First-principles data

Calculations on interstitial H near the interface of amorphous SiO2 on β-Ga2O3(010) (0.6 Å into the amorphous SiO2 from interface 2, bonded to 1 O at charge +1, bonded to 1 Ga at charge -1) with DFT-HSE06 (remark: one site in one model; this method missed its lab check) yield a (+1/-1) CTL referenced to the VBM of β-Ga2O3 of 4.02 eV, a transition level below conduction band of β-Ga2O3 (+1/-1) of 0.17 eV, a thermodynamic transition level ε(+1/-1) relative to the valence band maximum of amorphous SiO2 of 3.77 eV and a separation between the amorphous SiO2 conduction-band edge and the +1/-1 trap level, E_C − E_t of 3.70 eV. Calculations on the reaction CH3(g) + H* → CH4(g) (abstraction by a radical) at a surface Si atom on Si(001)-(2×1):H (2.36 nm² cell) with r2SCAN+rVV10 (remark: this method missed its lab check on barriers) yield an E_a (from the adsorbed state) of 0.10 eV, a transition-state energy relative to the separated reactants of -0.02 eV, an E_a,rev (from adsorbed products) of 1.27 eV and an overall activation energy (maximum energy increase from any state to any later state, including desorption) of 0.13 eV.